Calculated properties

r2SCAN+rVV10 with HSE06 band edges gives R-3m PtTe(0001) on R-3 CaPdF6(01-12) (remark: this method failed a lab check: a barrier's change between two metals on one substrate) an electron injection barrier of 0.68 eV and a hole injection barrier of 3.75 eV.

r2SCAN+rVV10 with HSE06 band edges gives TiGe2(010) on top of ZnGeO3(0001) (remark: this method failed a lab check: a barrier's change between two metals on one substrate) an electron injection barrier of 0.87 eV and a hole injection barrier of 3.59 eV.